Calculated properties

According to BEEF-vdW, a Mg<sub>2</sub>Cu(010) slab [Fddd] (4.5 Å film) (remark: doubtful: it includes the strain energy of another functional's geometry) has a specific surface energy of 0.97 J/m².